DFT results

DFT (LDA) run on BaCaHgP2 (space group P1), P1 order with 57% unlike pairs (remark: doubtful: it includes the strain energy of another functional's geometry) finished: energy relative to the Cmc21 order = 57.55 meV/atom